Within r²SCAN, Al4Si2SeS (space group I-4) is found to have a mean electron mass of 0.39 m_e. MgTl2SiSe4 (space group I-42m) was studied in GGA-PBEsol, where its mean electron mass equals 0.28 m_e.